Computed values

zircon (ZrSiO4), H at an interstitial site complexed with H at an interstitial site, charge +1, spin 1/2, about C1 symmetry, nucleus: H with 1 O at 0.99 Å, part of the defect, 2.6 Å from the atom with the most spin
functional: HSE06
remark: this charge is never the stable one
principal ¹H hyperfine value (smallest in size): 7.46 MHz
principal ¹H hyperfine value (middle in size): 9.64 MHz
principal ¹H hyperfine value (largest in size): 20.9 MHz